DFT results

crystal & space group & functional & result \\
\hline
monoclinic Sc3AsTe2 & No. 12 & DFT-r2SCAN & reflectance dip wavelength 660 nm; reflectivity at the bottom of the spectral dip 26 % \\
monoclinic Fe4(PO4)3 & No. 9 & r²SCAN+U & V/N 11.9 Å³/atom \\